Within HSE06, stannite Ag2CdSnS4 is found to have a computed bandgap energy of 1.31 eV. Within G0W0 with spin-orbit coupling, MgCdTi2O6 (R3) is found to have a computed bandgap energy of 5.26 eV. Within r2SCAN, the Hf3ZrN (20-1) surface (Cm) is found to have a surface formation energy of 1.93 J/m2. ordered ZnTe0.5Se0.5 (P3m1) was studied in r2SCAN, where its ε_∞ (r2SCAN) equals 7.07. Within a fit to the RPA's screening (on r²SCAN's bands), Mg5CdS6 (C2/m) is found to have a screening parameter of 1.29 Å⁻¹. Within r²SCAN+rVV10, the wurtzite MgTe (10-10) surface is found to have a surface formation energy of 0.43 J/m2. Within r2SCAN, La2WN3 (C2/m) is found to have a compression modulus of 171 GPa. Within r2SCAN, interstitial helium in Mg6In2N (P4/mmm) is found to have a binding energy of an extra helium atom to the host lattice of -1.96 eV, a relaxation volume Ω_rel of an interstitial helium atom of 13.5 Å^3 and a Δμ_tot of the cell upon incorporation of a single He atom of 0.00 μ_B. Within r2SCAN, interstitial boron in Pt5Ge (C2/m) is found to have a binding energy of an extra boron atom to the host lattice of 0.31 eV, a relaxation volume Ω_rel of an interstitial boron atom of 9.8 Å^3 and a Δμ_tot of the cell upon incorporation of a single B atom of 0.00 μ_B. Sc7Ni2Te2 (Imm2) was studied in r2SCAN, where its E_f equals -0.69 eV per atom. A substitutional arsenic impurity at the tellurium site in ordered MgTe0.5Se0.5 (R3m) was studied in r²SCAN+rVV10, against HSE06's band edges, where its donor ionisation energy (E_C − E_D) equals 2.44 eV, its E_A − E_V equals 0.90 eV and its depth of the defect's deepest level from the nearer band edge equals 0.90 eV. Within r2SCAN, Ba3TaAs3O (Pnma) is found to have an ε_∞ (r2SCAN) of 6.73. The (111) face of maldonite (Au2Bi) was studied in RPBE, where its H adsorption energy (RPBE) equals 0.14 eV, its O adsorption energy (RPBE) equals 1.43 eV and its ΔE_H* − ΔE_O* (RPBE) equals -1.29 eV. Zr3NbC2N2 (R-3m) was studied in r2SCAN, where its computed bandgap energy equals 0.00 eV. Within r2SCAN, V5Sn (Cmmm) is found to have an E_f of -0.06 eV per atom. Within r2SCAN, V3Mo2O12 (Pbcn) is found to have a shear modulus of 36 GPa and an elastic modulus (E) of 93 GPa.